DFT results

titanium silicide (TiSi2) [Cmcm] (0.2 atomic percent excess silicon) was studied in r2SCAN + transition-state theory with r2SCAN vibrations (remark: this method missed its lab check on diffusion in compounds; leaves out a mechanism that could be faster; a lower path may exist), where its Arrhenius activation energy at 300 °C of the net-transport (not tracer) diffusivity of Ti (along a) equals 3.75 eV, its log10 of the net-transport (not tracer) diffusivity of Ti in cm²/s at 100 °C (along a) equals -51.2, its log10 of the net-transport (not tracer) diffusivity of Ti in cm²/s at 300 °C (along a) equals -33.6, its log10 of the net-transport (not tracer) diffusivity of Ti in cm²/s at 400 °C (along a) equals -28.7, its prefactor of the net-transport (not tracer) diffusivity of Ti (along a) equals 0.3 cm²/s and its activation volume of the net-transport (not tracer) diffusivity of Ti (along a) equals 1.24 atomic volumes.